Calculated properties

crystal, space group, case, functional, remark, result
V3Ni2, "I4/mmm, #139", uniaxial [001] strain of -1%, MEAM (force field), without LO-TO splitting, highest-frequency Γ mode without LO–TO splitting 402 cm⁻¹
ScNb2Si, "P4/mmm, #123", cell parameters taken from ScNb2Al, optB88-vdW, doubtful, ⟨vF⟩ 2.926 10⁵ m/s
Zr2TiNbGe2, P-4m2, -, PET-OMat-S (machine-learned potential), -, average volume per atom 19 Å^3/atom
PbGe2Si2, R3m, on the lattice of SnGe2Si2, SevenNet-l3i5 (machine-learned potential), without LO-TO splitting, highest-frequency Γ mode without LO–TO splitting 392 cm⁻¹
Mn3CrRu4, "Im-3m, #229", -, PET-OMat-S (machine-learned potential), without LO-TO splitting, highest-frequency Γ mode without LO–TO splitting 270 cm⁻¹
LaPbO2Br, I4mm, -, SG4, -, ε∞ (isotropic average) 4.946; directionally averaged long-wavelength refractive index 2.224; optical birefringence (extraordinary minus ordinary) -0.107
In2Ga2AlSb5, Imm2, -, r2SCANh, -, calculated electronic band gap 0.9 eV
AuInTe2, "I-42m, #121", -, PBEsol+SOC, doubtful: it includes the strain energy of another functional's geometry, formation energy from the elements -0.1 eV atom⁻¹
ordered Sc0.5In0.25Al0.25N, "Cmmm, #65", under biaxial strain of -3% in the (100) plane, r2SCAN0, -, calculated electronic band gap 2.8 eV
rhombohedral Ni3C, -, "+2% biaxial strain parallel to (10-10), zero out-of-plane strain", r2SCAN, without LO-TO splitting, highest-frequency Γ mode without LO–TO splitting 668 cm⁻¹
ordered LaIn0.5Al0.5, "Fm-3m, #225", -, LDA, -, density of electronic states g(E) within roughly 0.2 eV on either side of the Fermi level 0.525 states/eV per atom; ⟨vF⟩ 3.491 10⁵ m/s
TaWMo, Amm2, -, PBEsol, -, formation energy from the elements -0.1 eV atom⁻¹